Computed values

1. Li4As2O7 [P-1]: DFT-r2SCAN electrons per atom (filled shells, As 4s) 0.5, band centre from the valence band top (filled shells, As 4s) -7.96 eV, electrons per atom (filled shells, As 4p) 1.2, band centre from the valence band top (filled shells, As 4p) -4.19 eV, electrons per atom (filled shells, O 2p) 5.1, band centre from the valence band top (filled shells, O 2p) -1.87 eV
2. C18H15Cl3O2 [P-1]: r2SCAN+rVV10 mean Bader charge (C) 0.10 e, mean Bader charge (H) 0.13 e, mean Bader charge (O) -1.19 e, mean Bader charge (Cl) -0.43 e